Simulation summary

optB88-vdW gives anti-litharge copper monoiodide (uniaxial [110] strain of +2%, laterally clamped) an energy relative to the unstrained structure of 0.707 meV per atom and an axial stress under uniaxial loading (tensile positive) of 0.489 GPa.
MACE-MPA-0 (machine-learned potential) gives elemental iron [I4/mmm, No. 139] (+2% equibiaxial strain in (001)) (remark: doubtful) an energy relative to the unstrained structure of 1.786 meV per atom and an average in-plane stress (σxx + σyy)/2 (tensile > 0) of 1.060 GPa.
PBE+D3(BJ) gives Sb2Se2Te [R3m, No. 160] (-1% equibiaxial strain in (0001)) an energy relative to the unstrained structure of 1.555 meV per atom and an average in-plane stress (σxx + σyy)/2 (tensile > 0) of -0.881 GPa.
PBE predicts that BaPbZr2O6 [Pmm2, No. 25] (+4.5% [001]/[100] shear strain) has an energy relative to the unstrained structure of 4.953 meV per atom and a shearing stress of 2.407 GPa.
SevenNet-0 (machine-learned potential) gives Nb3Mo2CN4 [Amm2, No. 38] (+0.75% equibiaxial strain in (001)) an energy relative to the unstrained structure of 2.262 meV per atom and an average in-plane stress (σxx + σyy)/2 (tensile > 0) of 4.389 GPa.
HSE06 gives a sheet of C (+0.5% biaxial strain in its plane) (remark: doubtful: it includes the strain energy of another functional's geometry) an energy relative to the unstrained structure of 2.970 meV per atom.
PBEsol gives CuIn5Se8 [P-42m, No. 111] (-2% equibiaxial strain in (001)) an energy relative to the unstrained structure of 3.813 meV per atom and an average in-plane stress (σxx + σyy)/2 (tensile > 0) of -1.047 GPa.
MACE-MPA-0+D3(BJ) (machine-learned potential) predicts that an ultrathin sheet of WSSe (biaxial in-plane strain ε = -0.5%) has an energy relative to the unstrained structure of 0.673 meV per atom and an average in-plane stress (tensile positive) of -0.739 N/m.
r2SCAN predicts that an ultrathin sheet of platinum(IV) selenide (+1% in-plane uniaxial strain perpendicular to the shortest lattice vector, other dimensions fixed) has an energy relative to the unstrained structure of 0.970 meV per atom, a 2D uniaxial stress σ (positive in tension) of 0.814 N/m and an orientationally averaged effective hole mass (harmonic average) of 2.931 m₀.
SevenNet-l3i5 (machine-learned potential) gives OsFeSb3As [Pm] (+3% uniaxial strain along [010], other dimensions held) an energy relative to the unstrained structure of 5.573 meV per atom and an axial stress under uniaxial loading (tensile positive) of 2.890 GPa.
PBE predicts that MgBiSbSe4 [C2/m, No. 12] (+1% [100] uniaxial strain) has an energy relative to the unstrained structure of 0.349 meV per atom and an axial stress under uniaxial loading (tensile positive) of 0.411 GPa.
PBE+D3 gives zinc blende ZnTe (+1.5% equibiaxial strain in (001)) an energy relative to the unstrained structure of 2.198 meV per atom and an average in-plane stress (σxx + σyy)/2 (tensile > 0) of 0.843 GPa.
PET-MAD-S 1.6 (machine-learned potential) gives GeSi2 [C2/m, No. 12] (+3% equibiaxial strain in (001)) an energy relative to the unstrained structure of 17.43 meV per atom and an average in-plane stress (σxx + σyy)/2 (tensile > 0) of 4.350 GPa.
PET-MAD-S 1.6 (machine-learned potential) gives ordered Ta1.5Nb0.5O5 [Pm, No. 6] (+2.4% equibiaxial strain in (001)) an energy relative to the unstrained structure of 2.233 meV per atom and an average in-plane stress (σxx + σyy)/2 (tensile > 0) of 0.708 GPa.
LDA predicts that a sheet of PtAsF (+0.75% uniaxial strain in its plane, at right angles to a shortest lattice vector) has an energy relative to the unstrained structure of 0.239 meV per atom and a 2D uniaxial stress σ (positive in tension) of 0.300 N/m.
PET-OMat-S (machine-learned potential) gives B1 hafnium(IV) carbide (-2.4% equibiaxial strain in (001)) an energy relative to the unstrained structure of 26.82 meV per atom and an average in-plane stress (σxx + σyy)/2 (tensile > 0) of -15.29 GPa.
PBE predicts that InAlO3 [R3c, No. 161] (+2.25% equibiaxial strain in (0001)) has an energy relative to the unstrained structure of 14.14 meV per atom and an average in-plane stress (σxx + σyy)/2 (tensile > 0) of 9.205 GPa.
PET-OMat-S+D3(BJ) (machine-learned potential) gives cubic calcium difluoride (+1% equibiaxial strain in (001)) an energy relative to the unstrained structure of 1.512 meV per atom and an average in-plane stress (σxx + σyy)/2 (tensile > 0) of 1.749 GPa.
MACE-MPA-0 (machine-learned potential) gives Ti2NbCo4Al5 [Pm, No. 6] (-2.25% biaxial (100) strain at constant perpendicular cell length) an energy relative to the unstrained structure of 15.61 meV per atom and an average in-plane stress (σxx + σyy)/2 (tensile > 0) of -8.558 GPa.
GFN1-xTB (tight binding) predicts that 3C-carborundum (-0.5% equibiaxial strain in (001)) has an energy relative to the unstrained structure of 0.620 meV per atom and an average in-plane stress (σxx + σyy)/2 (tensile > 0) of -1.770 GPa.
MACE-MPA-0 (machine-learned potential) predicts that Cs2LiInCl6 [P4/mmm, No. 123] (-1.6% equibiaxial strain in (001)) (remark: doubtful: it relaxed to a cell whose proportions differ from the given one's by over 8%) has an energy relative to the unstrained structure of 2.160 meV per atom and an average in-plane stress (σxx + σyy)/2 (tensile > 0) of -0.693 GPa.
PBE gives Sc2In3AlN6 [Fmmm, No. 69] (+2.25% [010]/[001] shear strain) an energy relative to the unstrained structure of 2.587 meV per atom and a shearing stress of 3.109 GPa.
PBE+SOC gives rutile tin(IV) oxide [P42/mnm, No. 136] (+0.75% [100]/[001] shear strain) an energy relative to the unstrained structure of 0.187 meV per atom and a shearing stress of 0.634 GPa.
PET-OMat-S (machine-learned potential) gives ferroelectric caesium dihydrogen phosphate (-1.6% equibiaxial strain in (001)) an energy relative to the unstrained structure of 1.492 meV per atom and an average in-plane stress (σxx + σyy)/2 (tensile > 0) of -0.998 GPa.